Computed values

At the optB88-vdW//rev-vdW-DF2 level, TiCl4* on Al-terminated Al3Ti(110) precovered by CH3* at 7.1 nm⁻² (1.4 nm² cell) (remark: the layer has a lower arrangement that the search missed; the layer is metastable; a rough estimate, and no saddle) shows a penetration energy of the molecule through the preadsorbed layer vs. gas phase of 0.54 eV.

At the r2SCAN+rVV10//rev-vdW-DF2 level, AlH(CH3)2 adsorbed on an Al/Ni-terminated NiAl(110) slab already carrying 3.0 Me-amd per nm² (1.64 nm² cell, Me-amd: N,N'-dimethylacetamidinate) (remark: a rough estimate, and no saddle) shows a penetration energy of the molecule through the preadsorbed layer vs. gas phase of 0.05 eV.